{"formula": "reaction CH2CHCHCH* + O* → CH2CHCCH* + OH* on the Ru(10-15) surface", "xc": "rev-vdW-DF2", "C-H bond length in the transition state (breaking bond) [Å]": 1.34, "forming H-O bond distance at the TS [Å]": 1.31, "abs(ν_imag) at the TS, rigid slab [cm⁻¹]": 1380, "q_Bader(ads) at the TS [e]": -1.39, "ZPE correction to Ea,fwd [eV]": -0.12}
{"formula": "HCOOH(a) → COOH(a) + H(a) on the Mo(111) facet", "xc": "rev-vdW-DF2", "C-H bond length in the transition state (breaking bond) [Å]": 1.31, "abs(ν_imag) at the TS, rigid slab [cm⁻¹]": 273, "q_Bader(ads) at the TS [e]": -0.90, "ZPE correction to Ea,fwd [eV]": -0.11}
{"formula": "CH2CHCHCH2O(a) → CH2CHCHCHO(a) + H(a) on the Rh(211) facet", "xc": "rev-vdW-DF2", "C-H bond length in the transition state (breaking bond) [Å]": 1.24, "abs(ν_imag) at the TS, rigid slab [cm⁻¹]": 247, "q_Bader(ads) at the TS [e]": -0.42, "ZPE correction to Ea,fwd [eV]": -0.12}